Simulation summary

Ca3BeN2O (P4/mmm, tetragonal), using the Sr3BeN2O cell parameters by r²SCAN → lowest optical phonon frequency at Γ (imaginary shown as negative) -48.74 cm^-1